First-principles data

r²SCAN run on IrIn2 in P4/mmm finished: ΔHf = -0.21 eV per atom
HSE06 run on ThNBr in P4/nmm finished: calculated band-gap energy = 3.80 eV
HISS run on MnCo2Ni2 in C2/m finished: calculated band-gap energy = 0.00 eV
TM run on Ca2BiSb2 in Immm (remark: doubtful: it includes the strain energy of another functional's geometry) finished: ΔHf = -0.75 eV per atom